Calculated properties

Q: What does r2SCAN on HSE06 geometries give for a pair made of Ge substituting for Si and F substituting for C in 4H-silicon carbide (space group P63mc) (4H polytype, charge 0, spin 1/2, on the hexagonal site of Si and the quasi-cubic site of C, about C1 symmetry, nucleus: Si with 3 C at 1.83 to 1.85 Å and 1 Si at 2.65 Å, with the most spin) (remark: the isotropic part lacks core polarization)?
A: The ²⁹Si Fermi contact term is -148 MHz and the anisotropic ²⁹Si hyperfine constant b (A∥ = a + 2b) is -52.7 MHz.